amorphous oxide with a metal composition of In:Ga:Zn = 1:1:2, Ga atom (bonded to 4 O; 3.82 Å from the defect) at an O vacancy holding one H (charge -1; as H on metal; the missing O was bonded to 2 In and 2 Zn; nearest metals Zn at 1.7 Å, Zn at 2.0 Å, In at 2.1 Å, In at 2.1 Å and In at 3.1 Å) by DFT-r2SCAN (remark: such values missed their lab check; a learned potential made the glass; it may ionize in a larger cell; metals trap two of the electrons, and in HSE06 such forms are almost never as stable as charge +1) → ⁷¹Ga quadrupolar coupling constant C_Q 15.2 MHz, asymmetry ηQ of the quadrupole coupling tensor 0.79
amorphous In-Ga oxide (In:Ga = 1:2), Ga atom (bonded to 4 O at 1.83 to 1.91 Å) (the higher in coupling of 2 such), defect-free, quenched sample 3 by LAK on r2SCAN geometries (remark: such values missed their lab check; a learned potential made the glass) → ⁷¹Ga quadrupolar coupling constant C_Q 24.8 MHz
amorphous In-Ga oxide (In:Ga = 2:1), Ga atom (bonded to 4 O; to 5 O without the defect; 3.93 Å from the defect) at an O vacancy holding two H (charge +2; as one H on metal and a hydroxyl; the missing O was bonded to 2 In and 2 Ga; nearest metals Ga at 1.8 Å, Ga at 1.9 Å, In at 2.7 Å, In at 3.2 Å and Ga at 3.5 Å) by LAK on r2SCAN geometries (remark: such values missed their lab check; a learned potential made the glass; includes a lasting rearrangement of the glass) → ⁷¹Ga quadrupolar coupling constant C_Q 23.9 MHz
amorphous oxide with a metal composition of In:Ga:Zn = 2:1:3, Ga atom (bonded to 4 O; 3.82 Å from the defect) at an O vacancy (charge 0; the missing O was bonded to 1 In and 2 Zn; nearest metals Zn at 1.2 Å, In at 1.8 Å, Zn at 2.5 Å, Zn at 3.3 Å and Zn at 3.3 Å) by LAK on r2SCAN geometries (remark: such values missed their lab check; a learned potential made the glass) → ⁷¹Ga quadrupolar coupling constant C_Q -12.5 MHz
amorphous oxide with a metal composition of In:Ga:Zn = 3:2:1, Ga atom (neighbours O at 1.82, 1.93, 2.00 and 2.15 Å; H at 1.62 Å; nearest metal In at 2.92 Å; 1.62 Å from the defect) at an O vacancy holding one H (charge +1; as H on metal; the missing O was bonded to 2 In, 1 Ga and 1 Zn; nearest metals Ga at 1.8 Å, Zn at 2.1 Å, In at 2.2 Å, In at 2.5 Å and In at 3.4 Å) by DFT-r2SCAN (remark: such values missed their lab check; a learned potential made the glass) → ⁷¹Ga quadrupolar coupling constant C_Q -29.4 MHz, asymmetry ηQ of the quadrupole coupling tensor 0.17
a-GaZnO (Ga:Zn = 1:2), Ga atom (bonded to 4 O at 1.83 to 1.86 Å) (the 2nd highest in coupling of 3 such), quenched structure 4, no defects by LAK on r2SCAN geometries (remark: such values missed their lab check; a learned potential made the glass) → ⁷¹Ga quadrupolar coupling constant C_Q 16.3 MHz
amorphous oxide with a metal composition of In:Ga:Zn = 2:1:1, Ga atom (with a share of the trapped electrons; neighbours O at 1.85, 1.87 and 1.90 Å; nearest metal In at 2.80 Å; 1.52 Å from the defect) at an O vacancy with one H 2.1 Å away (charge -1; as H on metal; the missing O was bonded to 2 In and 1 Ga; the metals nearest to the vacant site are Ga at 1.5 Å, In at 1.7 Å, In at 2.3 Å, Ga at 3.8 Å and In at 3.9 Å) by DFT-r2SCAN (remark: such values missed their lab check; a learned potential made the glass; metals trap two of the electrons, and in HSE06 such forms are almost never as stable as charge +1) → ⁷¹Ga quadrupolar coupling constant C_Q -8.4 MHz, asymmetry ηQ of the quadrupole coupling tensor 0.71
amorphous In-Ga-Zn oxide (In:Ga:Zn = 1:2:1), Ga atom (bonded to 6 O at 1.90 to 2.29 Å), defect-free, quenched sample 8 by r2SCAN with semicore states (remark: such values missed their lab check; a learned potential made the glass) → ⁷¹Ga quadrupolar coupling constant C_Q 23.8 MHz
a-GaZnO (Ga:Zn = 5:1), Ga atom (bonded to 4 O at 1.83 to 1.85 Å) (the lower in coupling of 2 such), quenched structure 6, no defects by LAK on r2SCAN geometries (remark: such values missed their lab check; a learned potential made the glass; the sign means little, as η is near 1) → ⁷¹Ga quadrupolar coupling constant C_Q -12.7 MHz
a-GaZnO (Ga:Zn = 2:1), Ga atom (bonded to 4 O at 1.82 to 1.86 Å) (the 4th highest in coupling of 4 such), quenched structure 8, no defects by r2SCAN with semicore states (remark: such values missed their lab check; a learned potential made the glass) → ⁷¹Ga quadrupolar coupling constant C_Q -15.6 MHz
a-GaZnO (Ga:Zn = 1:1), Ga atom (bonded to 4 O; 3.80 Å from the defect) at interstitial H (charge -1; as H on metal; nearest metals Zn at 1.6 Å, Zn at 2.0 Å, Zn at 3.2 Å, Ga at 3.2 Å and Zn at 3.5 Å) by HSE06 on r2SCAN geometries (remark: such values missed their lab check; a learned potential made the glass; usually not the lowest form at this charge) → ⁷¹Ga quadrupolar coupling constant C_Q -11.8 MHz
amorphous oxide with a metal composition of In:Ga:Zn = 1:3:6, Ga atom (bonded to 4 O; 3.51 Å from the defect) at an O vacancy (charge +2; the missing O was bonded to 1 Ga and 3 Zn; nearest metals Zn at 2.0 Å, Zn at 2.5 Å, Zn at 2.8 Å, Zn at 2.8 Å and Ga at 3.0 Å) by HSE06 on r2SCAN geometries (remark: such values missed their lab check; a learned potential made the glass; includes a lasting rearrangement of the glass; the sign means little, as η is near 1) → ⁷¹Ga quadrupolar coupling constant C_Q -18.6 MHz
amorphous oxide with a metal composition of In:Ga:Zn = 1:4:1, Ga atom (bonded to 4 O at 1.83 to 1.88 Å), quenched structure 3, no defects by LAK on r2SCAN geometries (remark: such values missed their lab check; a learned potential made the glass) → ⁷¹Ga quadrupolar coupling constant C_Q 26.7 MHz
am-Ga₂O₃, Ga atom (bonded to 5 O; 3.65 Å from the defect) at an O vacancy holding two H (charge 0; as two H on metals; the missing O was bonded to 3 Ga; nearest metals Ga at 1.8 Å, Ga at 1.9 Å, Ga at 2.0 Å, Ga at 2.8 Å and Ga at 3.2 Å) by DFT-r2SCAN (remark: such values missed their lab check; a learned potential made the glass; the sign means little, as η is near 1) → ⁷¹Ga quadrupolar coupling constant C_Q 18.1 MHz, asymmetry ηQ of the quadrupole coupling tensor 0.96
amorphous In-Ga-Zn oxide (In:Ga:Zn = 3:1:1), Ga atom (bonded to 4 O; 3.03 Å from the defect) at an O vacancy with one H 3.6 Å away (charge -1; as H on metal; the missing O was bonded to 3 In; the metals nearest to the vacant site are Ga at 1.7 Å, In at 1.7 Å, In at 2.3 Å, In at 3.1 Å and In at 3.1 Å) by DFT-r2SCAN (remark: such values missed their lab check; a learned potential made the glass; it may ionize in a larger cell; metals trap two of the electrons, and in HSE06 such forms are almost never as stable as charge +1; the sign means little, as η is near 1) → ⁷¹Ga quadrupolar coupling constant C_Q -15.2 MHz, asymmetry ηQ of the quadrupole coupling tensor 0.93
amorphous oxide with a metal composition of In:Ga:Zn = 2:3:1, Ga atom (bonded to 4 O; 3.75 Å from the defect) at an O vacancy (charge +2; the missing O was bonded to 2 Ga and 1 Zn; nearest metals Ga at 1.7 Å, Ga at 2.3 Å, Zn at 2.5 Å, Ga at 3.4 Å and Zn at 3.7 Å) by LAK on r2SCAN geometries (remark: such values missed their lab check; a learned potential made the glass; includes a lasting rearrangement of the glass) → ⁷¹Ga quadrupolar coupling constant C_Q 10.7 MHz
amorphous InGaZnO4 of low density (4.75 g/cm³), Ga atom (bonded to 4 O; 3.68 Å from the defect) at an O vacancy holding one H (charge -1; as H on metal; the missing O was bonded to 2 In, 1 Ga and 1 Zn; nearest metals In at 1.7 Å, Ga at 2.0 Å, In at 2.4 Å, Zn at 2.7 Å and Zn at 3.4 Å) by HSE06 on r2SCAN geometries (remark: such values missed their lab check; a learned potential made the glass; it may ionize in a larger cell; metals trap two of the electrons, and in HSE06 such forms are almost never as stable as charge +1) → ⁷¹Ga quadrupolar coupling constant C_Q 22.7 MHz
a-InGaO (In:Ga = 1:5), Ga atom (with a share of the trapped electrons; neighbours O at 1.86, 1.93 and 1.98 Å; nearest metal Ga at 2.44 Å; 1.39 Å from the defect) at an O vacancy with one H 3.0 Å away (charge -1; as H on metal; the missing O was bonded to 3 Ga; the metals nearest to the vacant site are Ga at 1.4 Å, Ga at 1.7 Å, Ga at 2.2 Å, Ga at 3.5 Å and Ga at 3.5 Å) by DFT-r2SCAN (remark: such values missed their lab check; a learned potential made the glass; metals trap two of the electrons, and in HSE06 such forms are almost never as stable as charge +1; includes a lasting rearrangement of the glass; the sign means little, as η is near 1) → ⁷¹Ga quadrupolar coupling constant C_Q -20.4 MHz, asymmetry ηQ of the quadrupole coupling tensor 0.93
amorphous oxide with a metal composition of In:Ga:Zn = 5:1:6, Ga atom (bonded to 5 O; 3.58 Å from the defect) at an O vacancy with one H 2.5 Å away (charge -1; as H on metal; the missing O was bonded to 3 In; the metals nearest to the vacant site are In at 1.9 Å, In at 2.2 Å, In at 2.4 Å, In at 2.5 Å and Ga at 3.6 Å) by DFT-r2SCAN (remark: such values missed their lab check; a learned potential made the glass; it may ionize in a larger cell; metals trap two of the electrons, and in HSE06 such forms are almost never as stable as charge +1; includes a lasting rearrangement of the glass) → ⁷¹Ga quadrupolar coupling constant C_Q -25.4 MHz, asymmetry ηQ of the quadrupole coupling tensor 0.30
amorphous oxide with a metal composition of In:Ga:Zn = 1:3:2, Ga atom (bonded to 4 O; 3.77 Å from the defect) at an O vacancy (charge +2; the missing O was bonded to 2 Ga and 1 Zn; nearest metals Ga at 2.0 Å, Zn at 2.2 Å, Ga at 2.2 Å, Ga at 2.9 Å and Ga at 2.9 Å) by LAK on r2SCAN geometries (remark: such values missed their lab check; a learned potential made the glass) → ⁷¹Ga quadrupolar coupling constant C_Q 21.6 MHz
amorphous oxide with a metal composition of In:Ga:Zn = 3:1:2, Ga atom (with a share of the trapped electrons; neighbours O at 1.92, 1.94 and 2.05 Å; nearest metal In at 2.87 Å; 2.45 Å from the defect) at interstitial H (charge -1; as a hydroxyl; nearest metals Ga at 2.4 Å, Ga at 2.5 Å, In at 2.6 Å, In at 2.7 Å and Zn at 3.2 Å) by DFT-r2SCAN (remark: such values missed their lab check; a learned potential made the glass; it may ionize in a larger cell; metals trap two of the electrons, and in HSE06 such forms are almost never as stable as charge +1) → ⁷¹Ga quadrupolar coupling constant C_Q 14.2 MHz, asymmetry ηQ of the quadrupole coupling tensor 0.14
amorphous oxide with a metal composition of In:Ga:Zn = 2:1:2, Ga atom (bonded to 4 O; 3.75 Å from the defect) at an O vacancy holding one H (charge -1; as H on metal; the missing O was bonded to 1 In, 1 Ga and 1 Zn; nearest metals Ga at 1.5 Å, Zn at 1.9 Å, In at 2.0 Å, Zn at 3.4 Å and Zn at 3.7 Å) by DFT-r2SCAN (remark: such values missed their lab check; a learned potential made the glass; it may ionize in a larger cell; metals trap two of the electrons, and in HSE06 such forms are almost never as stable as charge +1) → ⁷¹Ga quadrupolar coupling constant C_Q -20.1 MHz, asymmetry ηQ of the quadrupole coupling tensor 0.05